First-principles data

Crystal; Space group; Functional; E_f [eV per atom]
SrRh2Ga3; Cmcm, No. 63; DFT (r2SCAN); -0.74